Simulation summary

Formula  Symmetry  System  Functional  Remark  Result
Co(iPr-amd) adsorbed on Al/Co-terminated CoAl(110)  -  iPr-amd: N,N'-diisopropylacetamidinate  optB88-vdW//rev-vdW-DF2  the same calculation in rev-vdW-DF2 missed its lab check; the program warned about an electronic state  E_form using solid Co and CH4, NH3 and H2 gases as references 5.86 eV
low-density a-InGaZnO4 (ρ = 4.75 g/cm³)  -  O atom (neighbours Zn at 1.90 Å (which has 4 O), Zn at 1.91 Å (3 O), In at 2.03 Å (6 O); 2.78 Å from the defect) at interstitial H (charge -1; as H on metal; nearest metals Zn at 1.7 Å, In at 1.9 Å, In at 3.4 Å, Zn at 3.5 Å and Ga at 3.5 Å)  LAK on r²SCAN geometries  such values missed their lab check; a learned potential made the glass; usually not the lowest form at this charge; includes a lasting rearrangement of the glass  C_Q (e²qQ/h) of ¹⁷O 4.37 MHz; quadrupole asymmetry parameter η 0.07
CH3C(CH2)OH adsorbate on Mo(110)  -  -  detailed balance with unit sticking on r²SCAN+rVV10//rev-vdW-DF2  the same calculation in rev-vdW-DF2 missed its lab check on binding energies  log10 of the rate constant for desorption in s⁻¹ at 200 °C -4.5; log10 of the rate constant for desorption in s⁻¹ at 300 °C -0.5; log10 of the rate constant for desorption in s⁻¹ at 400 °C 2.2
interstitial H in non-crystalline Ga-Zn oxide of metal ratio Ga:Zn = 5:1  -  174-atom sample no. 4  r2SCAN meta-GGA  a learned potential made the glass; not checked against measurements  average energy across every O site relative to the most stable form found, +1 charge state 1.09 eV; σE over all O sites, q = +1 0.36 eV
4H-SiC  #186  silver-for-silicon substitution, on the hexagonal site of Si, net spin 2 μB at charge -1 and 1 μB at charge -2  DD-r²SCAN  the spin is unsure; such values missed their lab check  vertical emission energy for radiative capture of an electron by the defect in charge state -1 1.04 eV; vertical optical ionization energy, electron to the conduction band, initial charge state -2 1.59 eV; vertical emission energy for radiative hole capture at charge state -2 1.91 eV; vertical optical transition energy for hole ionization at q = -1 2.47 eV
θ-Al2O3  #12  nitrogen-for-oxygen substitution, charge +2, spin 1/2, on the O site with 3 Al at a mean 1.83 Å, about C1 symmetry, nucleus: O with 1 N at 1.38 Å and 2 Al at 1.85 to 2.24 Å, 1.38 Å from the atom with the most spin  r²SCAN on HSE06 geometries  in a test radical the isotropic part was over 25% off the all-electron value  isotropic ¹⁷O HFCC -34.6 MHz; ¹⁷O dipolar hyperfine coupling T (A∥ = a_iso + 2T) -35.3 MHz
Os2LaSi2  #139  averaged over orientations, single crystal with fully diffuse surfaces  r²SCAN+SOC + a Boltzmann size-effect model  not checked against measurements; its bulk resistivity comes from a calculation that missed its lab check  square-wire resistivity at 295 K and 5 nm linewidth 61.5 micro-ohm cm; square-wire resistivity at 295 K and 10 nm linewidth 42.4 micro-ohm cm; square-wire resistivity at 295 K and 20 nm linewidth 32.9 micro-ohm cm; square-wire resistivity at 295 K and 50 nm linewidth 27.5 micro-ohm cm
quartz (SiO2)  #154  complex formed by a carbon-for-silicon substitution and a hafnium-for-silicon substitution, charge 0  r2SCAN meta-GGA  -  Q_Si (Bader, single atom at r = 3.2 Å from the defect centre) 3.23 e; Q_Si (Bader, single atom at r = 3.5 Å from the defect centre) 3.22 e; Q_Si (Bader, single atom at r = 3.7 Å from the defect centre) 3.22 e; Q_Si (Bader, single atom at r = 3.8 Å from the defect centre) 3.23 e; Q_Si (Bader, single atom at r = 4.1 Å from the defect centre) 3.22 e; Q_O (Bader, single atom at r = 4.1 Å from the defect centre) -1.61 e